Computed values

r2SCAN gives AgAlHg₂S₄ (I4̄2m, #121) a r2SCAN-calculated ε_inf of 6.94.